Calculated properties

[DFT-r2SCAN] P4N3Cl11 (R3), C at the N position, 1-in-6 replacement: substitutional energy = 3.48 eV
[DFT-HSE06] Cd3Zn4O7 (Cm), Al at the Zn position (site 3 of 4), 1-in-12 replacement: substitutional energy = -3.20 eV
[r2SCAN+SOC] Ca2MgAu3Al4 (C222), Pb at the Al position (site 1 of 3), 1-in-12 replacement: substitutional energy = 1.29 eV
[MACE-MPA-0 (machine-learned potential)] Ba2TlNbO6 (I4/m), Mg substituting for Tl, 1 in 4: substitutional energy = -4.07 eV